Simulation summary

## rhombohedral RhBO₃ in R3̄c
r2SCAN meta-GGA results
number of 4d electrons per rhodium atom in filled states: 7.3
Rh 4d-band center vs. VBM (occupied states): -2.35 eV
number of 2p electrons per boron atom in filled states: 1.0
B 2p-band center vs. VBM (occupied states): -6.48 eV
number of 2p electrons per oxygen atom in filled states: 4.9
O 2p-band center vs. VBM (occupied states): -5.12 eV

## BaRhIrGa2 in I-4m2
r2SCAN meta-GGA results
PDOS(E_F) of barium 5d orbitals per eV per atom of Ba: 0.23
PDOS(E_F) of rhodium 4d orbitals per eV per atom of Rh: 0.15
PDOS(E_F) of iridium 5d orbitals per eV per atom of Ir: 0.20
PDOS(E_F) of gallium 4s orbitals per eV per atom of Ga: 0.040
PDOS(E_F) of gallium 4p orbitals per eV per atom of Ga: 0.22

## Ba2LaUS6 in P21/c
r2SCAN+rVV10 results
EFG V_zz (Ba): -5.03 ×10²¹ V/m²
EFG asymmetry (Ba): 0.20
Ba quadrupolar coupling magnitude: 28.7 MHz
highest zero-field quadrupole resonance frequency of the Ba nuclei: 14.5 MHz
EFG V_zz (La): -1.76 ×10²¹ V/m²
EFG asymmetry (La): 0.86

## FrGdSe4 in P4/nbm
r2SCAN+rVV10 results
computed bandgap: 0.87 eV

## monoclinic Sc₄Rh₂In₅ in P2/m
r2SCAN meta-GGA results
ε_1 at 633 nm: -4.9
ε″(633 nm): 16

## tetragonal Sr₂CrO₃Br in P4/nmm
r2SCAN+U+rVV10 results
volume: 16.4 Å³ per atom

## monoclinic Sc₈Cu₂Zn in C2/m
r2SCAN meta-GGA results
plasma frequency: 1.96 eV
Fermi velocity v_F (rms): 1.88 ×10⁵ m/s
ρ_0 × λ: 26.8 ×10⁻¹⁶ Ω m²
lowest free-carrier plasma energy: 1.55 eV
highest plasma frequency ω_p in any direction: 2.36 eV
ρ × λ (best axis): 21.6 ×10⁻¹⁶ Ω m²

## monoclinic Cs₂Br₅Cl₁₂ in C2/m
r2SCAN+rVV10 results
computed minimum direct band gap: 0.21 eV